DFT results

DFT (PBEsol) gives a TaP4(101) slab (space group P4/mmm) (slab thickness = 10.8 Å) an electronic density of states near the Fermi level (within about 0.2 eV) of 0.453 states/eV per atom.

r2SCAN meta-GGA gives a Sn(001) slab (space group Cmce) (slab thickness = 6.5 Å) (remark: doubtful) an electronic density of states near the Fermi level (within about 0.2 eV) of 0.541 states/eV per atom.

vdW-DF-C09 gives a sheet of Hf2TiSe3Te3 (space group Cm) (number of layers: 2) an electronic density of states near the Fermi level (within about 0.2 eV) of 0.247 states/eV per atom.

DFT (PBEsol) predicts that a EuGe2-type CaSi2(11-20) slab (space group P-3m1) (slab thickness = 5.8 Å) has an electronic density of states near the Fermi level (within about 0.2 eV) of 0.483 states/eV per atom.

PBE+D3(BJ) predicts that a sheet of Hf2ZrSe4Te2 (space group C2/m) (thickness 1 layer) (remark: doubtful) has an electronic density of states near the Fermi level (within about 0.2 eV) of 0.154 states/eV per atom.

DFT-LDA predicts that a (10-10) film of Zn (~12 Å thick, outermost Zn replaced by Ga) has an electronic density of states near the Fermi level (within about 0.2 eV) of 0.283 states/eV per atom.

r2SCAN meta-GGA predicts that a Ru2RhCo2(11-20) slab (space group R3m) (slab thickness = 6.5 Å) has an electronic density of states near the Fermi level (within about 0.2 eV) of 1.243 states/eV per atom, a spin polarization around the Fermi energy of -8.77 % and a largest local spin magnetic moment μ_spin of 2.069 Bohr magnetons.

DFT (PBEsol) gives a RuCoPtNi(110) slab (space group P4mm) (slab thickness = 3.7 Å) an electronic density of states near the Fermi level (within about 0.2 eV) of 1.492 states/eV per atom, a spin polarization around the Fermi energy of -5.08 % and a largest local spin magnetic moment μ_spin of 1.583 Bohr magnetons.

DFT (PBE) gives VN (space group F-43m) an electronic density of states near the Fermi level (within about 0.2 eV) of 1.027 states/eV per atom and an average v_F of 2.339 10⁵ m/s.

DFT (PBE) gives LiMg2Pt (space group Fm-3m) an electronic density of states near the Fermi level (within about 0.2 eV) of 0.363 states/eV per atom and an average v_F of 8.315 10⁵ m/s.

r2SCAN meta-GGA gives B20 RhGe (space group P213) (remark: doubtful) an electronic density of states near the Fermi level (within about 0.2 eV) of 0.188 states/eV per atom.

DFT (PBEsol) predicts that an ordered Zr0.5Hf0.5Si(010) slab (space group P21/m) (slab thickness = 3.8 Å) has an electronic density of states near the Fermi level (within about 0.2 eV) of 0.629 states/eV per atom.

r2SCAN meta-GGA gives the (100) surface of AgCuIn4 (space group I422) (6.9 Å film) an electronic density of states near the Fermi level (within about 0.2 eV) of 0.418 states/eV per atom.

DFT (PBE) gives a δ-WN(11-20) slab (slab thickness = 7.1 Å) an electronic density of states near the Fermi level (within about 0.2 eV) of 0.597 states/eV per atom.

r2SCAN meta-GGA predicts that an AuSn2(100) slab (space group Pbca) (slab thickness = 6.9 Å) has an electronic density of states near the Fermi level (within about 0.2 eV) of 0.378 states/eV per atom.

DFT (PBEsol) predicts that the (100) surface of SrCu2Sb2 (space group P4/nmm) (11.3 Å film) has an electronic density of states near the Fermi level (within about 0.2 eV) of 0.299 states/eV per atom.

DFT (PBE) predicts that Sr2N (space group R-3m) has an electronic density of states near the Fermi level (within about 0.2 eV) of 0.322 states/eV per atom and an average v_F of 4.662 10⁵ m/s.

r2SCAN meta-GGA predicts that TiSe (space group P63/mmc) has an electronic density of states near the Fermi level (within about 0.2 eV) of 0.540 states/eV per atom.

DFT (PBE) predicts that a RbC8(10-10) slab (space group P6/mmm) (slab thickness = 4.3 Å) has an electronic density of states near the Fermi level (within about 0.2 eV) of 0.198 states/eV per atom.

r2SCAN meta-GGA gives an IrTe2(110) slab (space group C2/m) (slab thickness = 9.3 Å) an electronic density of states near the Fermi level (within about 0.2 eV) of 0.480 states/eV per atom.

DFT (PBEsol) gives Mn2FeNi (space group P4mm) (remark: doubtful) an electronic density of states near the Fermi level (within about 0.2 eV) of 1.110 states/eV per atom, an average v_F of 2.996 10⁵ m/s, a spin polarization around the Fermi energy of 19.53 % and a largest local spin magnetic moment μ_spin of 1.873 Bohr magnetons.

DFT (PBE) predicts that a (010) film of TiAl2 (roughly 12 angstroms thick) has an electronic density of states near the Fermi level (within about 0.2 eV) of 0.463 states/eV per atom.

PBE+D3(BJ) predicts that the (10-10) surface of hcp Mg (space group P63/mmc) (11.0 Å film) has an electronic density of states near the Fermi level (within about 0.2 eV) of 0.402 states/eV per atom.

DFT (PBE) predicts that the (110) surface of CsCl-type RuSi (space group Pm-3m) (4.2 Å film) has an electronic density of states near the Fermi level (within about 0.2 eV) of 0.784 states/eV per atom.

DFT (PBE) predicts that NiFe (space group R-3m) has an electronic density of states near the Fermi level (within about 0.2 eV) of 0.897 states/eV per atom, an average v_F of 3.520 10⁵ m/s, a spin polarization around the Fermi energy of -61.79 % and a largest local spin magnetic moment μ_spin of 2.593 Bohr magnetons. As measured, Fe0.5Ni0.5 (alloy, Fm-3m) has an ordered moment of 2.54 μB (single crystal, for Fe, 300 K, disordered, neutron scattering).

DFT-LDA gives the (001) surface of orthorhombic NiGe (space group Pnma) (11.5 Å film) an electronic density of states near the Fermi level (within about 0.2 eV) of 0.459 states/eV per atom.

r2SCAN+D3(BJ) predicts that an ordered Ga0.5Al0.5(100) slab (space group Aem2) (slab thickness = 13.7 Å) (remark: doubtful) has an electronic density of states near the Fermi level (within about 0.2 eV) of 0.190 states/eV per atom.

PBE+D3(BJ) predicts that NbWO4 (space group Cm) has an electronic density of states near the Fermi level (within about 0.2 eV) of 0.342 states/eV per atom.

r2SCAN+rVV10 gives a PtNiGe2(010) slab (space group Pmc21) (slab thickness = 18.2 Å) an electronic density of states near the Fermi level (within about 0.2 eV) of 0.452 states/eV per atom.

DFT (PBE) predicts that the (110) surface of TiNbCN (space group P4/mmm) (4.3 Å film) has an electronic density of states near the Fermi level (within about 0.2 eV) of 0.360 states/eV per atom.

DFT (PBEsol) gives HfTa3 (space group Cmmm) an electronic density of states near the Fermi level (within about 0.2 eV) of 1.480 states/eV per atom.

r2SCAN meta-GGA gives a TiNbRu2(110) slab (space group Fm-3m) (slab thickness = 6.6 Å) (remark: doubtful) an electronic density of states near the Fermi level (within about 0.2 eV) of 0.612 states/eV per atom.